DFT results

[r2SCAN+rVV10 on rescaled r2SCAN geometries] WN (Pm-3m), V_W–O complex, O adjacent to 3 W, with N of the host shifted off the regular lattice sites (remark: not checked against measurements; the lowest interstitial has a host atom off its site, which may take a high barrier to reach; in the undisturbed crystal it would dissolve less, bind to vacancies much more strongly and perhaps move faster): interstitial O–vacancy binding energy without zero-point correction (positive = attractive) = 2.37 eV, O–vacancy binding energy (relative to interstitial O, positive for attraction, with r2SCAN ZPE correction) = 2.36 eV